DFT-PBEsol predicts that tetragonal CoNi2Zn in #123 has a polycrystalline longitudinal elastic wave velocity v_l of 5.886 km s⁻¹, a transverse wave speed c_T in a polycrystalline solid of 3.158 km s⁻¹ and an elastic Debye temperature θ_D of 473.0 K.
PET-OMat-S (machine-learned potential) gives Lu3PbC in Pm-3m a polycrystalline longitudinal elastic wave velocity v_l of 3.890 km s⁻¹, a transverse wave speed c_T in a polycrystalline solid of 2.381 km s⁻¹ and an elastic Debye temperature θ_D of 279.8 K.
MACE-MPA-0 (machine-learned potential) gives cubic CuFe2Si in #225 a polycrystalline longitudinal elastic wave velocity v_l of 5.687 km s⁻¹, a transverse wave speed c_T in a polycrystalline solid of 2.419 km s⁻¹ and an elastic Debye temperature θ_D of 364.8 K.
DFT-PBEsol gives tetragonal Co2FeNi3 in #123 a polycrystalline longitudinal elastic wave velocity v_l of 6.411 km s⁻¹, a transverse wave speed c_T in a polycrystalline solid of 3.506 km s⁻¹ and an elastic Debye temperature θ_D of 531.2 K.
PET-OMAD-S (machine-learned potential) gives cubic Lu2Ni2O7 in #227 a polycrystalline longitudinal elastic wave velocity v_l of 6.820 km s⁻¹, a transverse wave speed c_T in a polycrystalline solid of 3.458 km s⁻¹ and an elastic Debye temperature θ_D of 532.2 K.
DFT-PBEsol gives Mg3GeS2Se2 in Cmmm a polycrystalline longitudinal elastic wave velocity v_l of 5.753 km s⁻¹, a transverse wave speed c_T in a polycrystalline solid of 3.367 km s⁻¹ and an elastic Debye temperature θ_D of 413.7 K.
SevenNet-0 (machine-learned potential) predicts that cubic Cs2MnFeC6N6 in #225 has a polycrystalline longitudinal elastic wave velocity v_l of 4.979 km s⁻¹, a transverse wave speed c_T in a polycrystalline solid of 1.363 km s⁻¹ and an elastic Debye temperature θ_D of 183.7 K.
DFT-r2SCAN predicts that monoclinic ordered Sr0.5Ca0.5IrO3 in #12 has a polycrystalline longitudinal elastic wave velocity v_l of 5.748 km s⁻¹, a transverse wave speed c_T in a polycrystalline solid of 3.085 km s⁻¹ and an elastic Debye temperature θ_D of 450.4 K.
DFT-PBEsol gives tetragonal VAu5Ag2 in #139 a polycrystalline longitudinal elastic wave velocity v_l of 3.637 km s⁻¹, a transverse wave speed c_T in a polycrystalline solid of 1.590 km s⁻¹ and an elastic Debye temperature θ_D of 209.6 K.
EAM (force field) gives Mo in Fm-3m (remark: doubtful: the cell is unstable against strain in DFT) a polycrystalline longitudinal elastic wave velocity v_l of 4.746 km s⁻¹, a transverse wave speed c_T in a polycrystalline solid of 2.420 km s⁻¹ and an elastic Debye temperature θ_D of 311.1 K. In the lab, Mo (Im-3m) shows a transverse speed of sound of 3505 m/s, or 3.505 km/s (293 K) and a Debye temperature of 375 K (calorimetric, heat capacity fit). In the lab, Mo (bcc, Im-3m) shows a longitudinal speed of sound of 6.37 km/s (at 2.25 MHz).
PET-MAD-S 1.6 (machine-learned potential) predicts that cubic Cs2SnF6 in #225 has a polycrystalline longitudinal elastic wave velocity v_l of 3.148 km s⁻¹, a transverse wave speed c_T in a polycrystalline solid of 2.071 km s⁻¹ and an elastic Debye temperature θ_D of 243.6 K.
DFT-r2SCAN gives orthorhombic Co5Pt6 in #71 a polycrystalline longitudinal elastic wave velocity v_l of 4.381 km s⁻¹, a transverse wave speed c_T in a polycrystalline solid of 2.215 km s⁻¹ and an elastic Debye temperature θ_D of 306.3 K.
DFT-PBEsol predicts that tetragonal TiFePt2 in #139 has a polycrystalline longitudinal elastic wave velocity v_l of 5.197 km s⁻¹, a transverse wave speed c_T in a polycrystalline solid of 2.887 km s⁻¹ and an elastic Debye temperature θ_D of 397.0 K.
DFT-r2SCAN predicts that orthorhombic Fe3Co3Ni2 in #71 has a polycrystalline longitudinal elastic wave velocity v_l of 6.144 km s⁻¹, a transverse wave speed c_T in a polycrystalline solid of 3.261 km s⁻¹ and an elastic Debye temperature θ_D of 484.9 K.
DFT-PBEsol predicts that tetragonal CoRu2Cu in #123 has a polycrystalline longitudinal elastic wave velocity v_l of 6.176 km s⁻¹, a transverse wave speed c_T in a polycrystalline solid of 3.275 km s⁻¹ and an elastic Debye temperature θ_D of 474.2 K.
DFT-PBEsol gives tetragonal CoGe2 in #139 a polycrystalline longitudinal elastic wave velocity v_l of 4.639 km s⁻¹, a transverse wave speed c_T in a polycrystalline solid of 1.940 km s⁻¹ and an elastic Debye temperature θ_D of 272.6 K.
DFT-r2SCAN gives Fe3Pd4 in C2/m a polycrystalline longitudinal elastic wave velocity v_l of 4.912 km s⁻¹, a transverse wave speed c_T in a polycrystalline solid of 2.254 km s⁻¹ and an elastic Debye temperature θ_D of 314.2 K.
DFT (LDA) gives cubic Ba2CdSeO6 in #225 a polycrystalline longitudinal elastic wave velocity v_l of 5.795 km s⁻¹, a transverse wave speed c_T in a polycrystalline solid of 3.287 km s⁻¹ and an elastic Debye temperature θ_D of 458.0 K.
DFT-r2SCAN gives tetragonal FeCoPd6 in #123 a polycrystalline longitudinal elastic wave velocity v_l of 4.963 km s⁻¹, a transverse wave speed c_T in a polycrystalline solid of 2.443 km s⁻¹ and an elastic Debye temperature θ_D of 336.2 K.
DFT-PBEsol predicts that hexagonal FeCo4Ni in #191 has a polycrystalline longitudinal elastic wave velocity v_l of 6.138 km s⁻¹, a transverse wave speed c_T in a polycrystalline solid of 3.083 km s⁻¹ and an elastic Debye temperature θ_D of 467.1 K.
SevenNet-l3i5 (machine-learned potential) gives Ag4InBi in F-43m a polycrystalline longitudinal elastic wave velocity v_l of 2.797 km s⁻¹, a transverse wave speed c_T in a polycrystalline solid of 1.065 km s⁻¹ and an elastic Debye temperature θ_D of 129.4 K.
MACE-MPA-0 (machine-learned potential) gives L21 TiCo2Al a polycrystalline longitudinal elastic wave velocity v_l of 7.071 km s⁻¹, a transverse wave speed c_T in a polycrystalline solid of 3.842 km s⁻¹ and an elastic Debye temperature θ_D of 551.6 K.
DFT-PBEsol gives MgIrRuFeC in Pmmm (remark: not the ground state) a polycrystalline longitudinal elastic wave velocity v_l of 6.006 km s⁻¹, a transverse wave speed c_T in a polycrystalline solid of 3.410 km s⁻¹ and an elastic Debye temperature θ_D of 488.8 K.
SevenNet-0 (machine-learned potential) predicts that cubic Ta3Ni in #223 (with the lattice vectors of Ta3Pd) has a polycrystalline longitudinal elastic wave velocity v_l of 3.709 km s⁻¹, a transverse wave speed c_T in a polycrystalline solid of 1.492 km s⁻¹ and an elastic Debye temperature θ_D of 193.4 K.